Simulation summary

We ran r2SCAN+rVV10 on BaCeO3(010) with a CsF(100) overlayer and found that its work of interfacial separation is 1.19 J/m^2, its shortest interfacial contact distance is 2.41 Å and its interfacial dipole shift is -0.543 eV.